Calculations on the reaction Hf(OtBu)4 → C16H35HfO4* + H* (by C-H scission; Hf(OtBu)4 = tetrakis(tert-butoxo)hafnium) at a full inhibitor layer of butanethiol (bound by BuSH → C4H9S* + ½ H2; 5.7 per nm²), less one molecule per cell, on clean (0001) facet of Ru (supercell area of 1.57 nm²) with r2SCAN+rVV10 yield a Bader net atomic charge of the reacting Ru at the saddle point of 0.09 e, a Bader net atomic charge of the reacting C at the saddle point of -0.16 e and a Bader net atomic charge of the reacting H at the saddle point of -0.06 e.